DFT results

r2SCAN predicts that Ta6O13 (C2/m) has a mean Bader basin volume V_Bader of Ta of 10.1 Å³ and a mean Bader basin volume V_Bader of O of 14.4 Å³. r2SCAN predicts that cubic FeRh2Zn (#225) has a mean Bader basin volume V_Bader of Fe of 10.1 Å³, a mean Bader basin volume V_Bader of Rh of 16.2 Å³ and a mean Bader basin volume V_Bader of Zn of 10.4 Å³. r2SCAN gives orthorhombic LaYAuSi3 (#69) a mean Bader basin volume V_Bader of La of 21.6 Å³, a mean Bader basin volume V_Bader of Y of 16.6 Å³, a mean Bader basin volume V_Bader of Au of 26.9 Å³ and a mean Bader basin volume V_Bader of Si of 20.7 Å³. r2SCAN gives tetragonal MnPd5In4 (#123) a mean Bader basin volume V_Bader of Mn of 11.7 Å³, a mean Bader basin volume V_Bader of Pd of 18.6 Å³ and a mean Bader basin volume V_Bader of In of 16.2 Å³. r2SCAN predicts that rhombohedral CeMn4S8 (#166) has a mean Bader basin volume V_Bader of Ce of 19.6 Å³, a mean Bader basin volume V_Bader of Mn of 9.8 Å³ and a mean Bader basin volume V_Bader of S of 27.1 Å³. r²SCAN+rVV10 predicts that monoclinic SrAg3Bi2 (#12) has a mean Bader basin volume V_Bader of Sr of 20.3 Å³, a mean Bader basin volume V_Bader of Ag of 21.8 Å³ and a mean Bader basin volume V_Bader of Bi of 32.6 Å³. r2SCAN gives CaCePt4 (F-43m) a mean Bader basin volume V_Bader of Ca of 12.6 Å³, a mean Bader basin volume V_Bader of Ce of 19.4 Å³ and a mean Bader basin volume V_Bader of Pt of 20.6 Å³. r2SCAN predicts that hexagonal Sc2O2Se (#194) has a mean Bader basin volume V_Bader of Sc of 9.2 Å³, a mean Bader basin volume V_Bader of O of 13.3 Å³ and a mean Bader basin volume V_Bader of Se of 26.7 Å³. r2SCAN gives tetragonal MgRhPt2B (#123) a mean Bader basin volume V_Bader of Mg of 5.7 Å³, a mean Bader basin volume V_Bader of Rh of 17.9 Å³, a mean Bader basin volume V_Bader of Pt of 20.8 Å³ and a mean Bader basin volume V_Bader of B of 5.4 Å³. r2SCAN gives triclinic CaCu2(P2O7)2 (#2) a mean Bader basin volume V_Bader of Ca of 12.6 Å³, a mean Bader basin volume V_Bader of Cu of 9.0 Å³, a mean Bader basin volume V_Bader of P of 2.8 Å³ and a mean Bader basin volume V_Bader of O of 15.4 Å³. r2SCAN gives orthorhombic Ca5TiN4F2 (#38) a mean Bader basin volume V_Bader of Ca of 13.2 Å³, a mean Bader basin volume V_Bader of Ti of 8.8 Å³, a mean Bader basin volume V_Bader of N of 20.0 Å³ and a mean Bader basin volume V_Bader of F of 16.0 Å³. r2SCAN predicts that Y4AuC2S (P-6m2) has a mean Bader basin volume V_Bader of Y of 14.7 Å³, a mean Bader basin volume V_Bader of Au of 31.2 Å³, a mean Bader basin volume V_Bader of C of 20.9 Å³ and a mean Bader basin volume V_Bader of S of 27.0 Å³. r2SCAN predicts that monoclinic Co2Pt (#12) has a mean Bader basin volume V_Bader of Co of 10.4 Å³ and a mean Bader basin volume V_Bader of Pt of 17.1 Å³. r²SCAN+U predicts that trigonal PaNbVO6 (#163) has a mean Bader basin volume V_Bader of Pa of 15.7 Å³, a mean Bader basin volume V_Bader of Nb of 9.1 Å³, a mean Bader basin volume V_Bader of V of 9.2 Å³ and a mean Bader basin volume V_Bader of O of 12.7 Å³. r2SCAN gives zircon-type lutetium phosphate a mean Bader basin volume V_Bader of Lu of 11.2 Å³, a mean Bader basin volume V_Bader of P of 2.7 Å³ and a mean Bader basin volume V_Bader of O of 13.7 Å³. r2SCAN predicts that orthorhombic MgPtZn (#38) has a mean Bader basin volume V_Bader of Mg of 5.3 Å³, a mean Bader basin volume V_Bader of Pt of 25.6 Å³ and a mean Bader basin volume V_Bader of Zn of 14.7 Å³. r²SCAN+U+rVV10 gives monoclinic V3SCl7 (#8) a mean Bader basin volume V_Bader of V of 9.4 Å³, a mean Bader basin volume V_Bader of S of 26.2 Å³ and a mean Bader basin volume V_Bader of Cl of 26.6 Å³. r2SCAN predicts that Hf6Zn5Al (Immm) has a mean Bader basin volume V_Bader of Hf of 17.0 Å³, a mean Bader basin volume V_Bader of Zn of 18.4 Å³ and a mean Bader basin volume V_Bader of Al of 19.8 Å³. r²SCAN+U gives hexagonal perovskite rubidium nickel chloride a mean Bader basin volume V_Bader of Rb of 28.4 Å³, a mean Bader basin volume V_Bader of Ni of 10.0 Å³ and a mean Bader basin volume V_Bader of Cl of 29.1 Å³. r2SCAN predicts that CaLaAgGe (F-43m) has a mean Bader basin volume V_Bader of Ca of 14.7 Å³, a mean Bader basin volume V_Bader of La of 24.0 Å³, a mean Bader basin volume V_Bader of Ag of 29.6 Å³ and a mean Bader basin volume V_Bader of Ge of 34.4 Å³. r²SCAN+U gives monoclinic Na3Yb2CrO6 (#12) a mean Bader basin volume V_Bader of Na of 8.1 Å³, a mean Bader basin volume V_Bader of Yb of 12.1 Å³, a mean Bader basin volume V_Bader of Cr of 8.3 Å³ and a mean Bader basin volume V_Bader of O of 14.9 Å³. r2SCAN gives tetragonal SrAg2In2 (#139) a mean Bader basin volume V_Bader of Sr of 21.2 Å³, a mean Bader basin volume V_Bader of Ag of 27.1 Å³ and a mean Bader basin volume V_Bader of In of 25.9 Å³. r2SCAN gives Ta3VGa2C2 (P3m1) a mean Bader basin volume V_Bader of Ta of 13.6 Å³, a mean Bader basin volume V_Bader of V of 9.7 Å³, a mean Bader basin volume V_Bader of Ga of 18.3 Å³ and a mean Bader basin volume V_Bader of C of 10.9 Å³. r2SCAN predicts that monoclinic La2Mo2Ge2C (#12) has a mean Bader basin volume V_Bader of La of 21.8 Å³, a mean Bader basin volume V_Bader of Mo of 18.1 Å³, a mean Bader basin volume V_Bader of Ge of 23.2 Å³ and a mean Bader basin volume V_Bader of C of 14.6 Å³. r2SCAN gives RuPtGa2 (P4/mmm) a mean Bader basin volume V_Bader of Ru of 16.3 Å³, a mean Bader basin volume V_Bader of Pt of 18.5 Å³ and a mean Bader basin volume V_Bader of Ga of 10.6 Å³. r²SCAN+rVV10 gives monoclinic Ba6Rh2P (#12) a mean Bader basin volume V_Bader of Ba of 32.5 Å³, a mean Bader basin volume V_Bader of Rh of 44.3 Å³ and a mean Bader basin volume V_Bader of P of 41.2 Å³. r2SCAN predicts that monoclinic Y2Rh (#12) has a mean Bader basin volume V_Bader of Y of 21.6 Å³ and a mean Bader basin volume V_Bader of Rh of 33.5 Å³. r2SCAN gives LaMgPd4Sb2 (R-3m) a mean Bader basin volume V_Bader of La of 22.3 Å³, a mean Bader basin volume V_Bader of Mg of 5.3 Å³, a mean Bader basin volume V_Bader of Pd of 21.0 Å³ and a mean Bader basin volume V_Bader of Sb of 23.1 Å³. r2SCAN gives Y5Mg4In (P4/mmm) a mean Bader basin volume V_Bader of Y of 22.5 Å³, a mean Bader basin volume V_Bader of Mg of 30.6 Å³ and a mean Bader basin volume V_Bader of In of 39.0 Å³. r²SCAN+U gives wolframite nickel tungstate a mean Bader basin volume V_Bader of Ni of 8.7 Å³, a mean Bader basin volume V_Bader of W of 8.7 Å³ and a mean Bader basin volume V_Bader of O of 11.7 Å³. r2SCAN predicts that monoclinic Na2CoMn2S6 (#12) has a mean Bader basin volume V_Bader of Na of 9.4 Å³, a mean Bader basin volume V_Bader of Co of 9.1 Å³, a mean Bader basin volume V_Bader of Mn of 9.5 Å³ and a mean Bader basin volume V_Bader of S of 26.2 Å³. r2SCAN predicts that monoclinic FePdCu (#12) has a mean Bader basin volume V_Bader of Fe of 11.2 Å³, a mean Bader basin volume V_Bader of Pd of 15.9 Å³ and a mean Bader basin volume V_Bader of Cu of 11.8 Å³.